DFT results

With SOGGA, we obtain for Cd₂HgPbSe₄ (I4̄2m) a harmonic average of the effective mass of holes over crystal directions of 0.915 m_0, a Voigt–Reuss–Hill shear modulus of 4.92 GPa, a Hill-averaged Young's modulus of 14.27 GPa, a C11 of 55.21 GPa, a C12 of 43.41 GPa and a C13 of 43.85 GPa.

Calculations on CuI2Cl (P21/m) with DFT-r2SCAN yield a harmonic average of the effective mass of holes over crystal directions of 1.625 m_0, a Voigt–Reuss–Hill shear modulus of 10.16 GPa, a Hill-averaged Young's modulus of 26.14 GPa, a VRH Poisson's ratio of 0.286, a polycrystalline longitudinal sound velocity of 2.664 km/s and a S-wave velocity of the polycrystalline material of 1.458 km/s.